| Crystal | Space group | Case | Method | Average volume per atom [Å³/atom] |
|---|---|---|---|---|
| CdMg2Te4Zn | Cm | -1% axial strain in the [001] direction | MACE-MPA-0 (machine-learned potential) | 33.9 |
| Co2PtAl3 | P3m1 | - | SevenNet-0 (machine-learned potential) | 14.5 |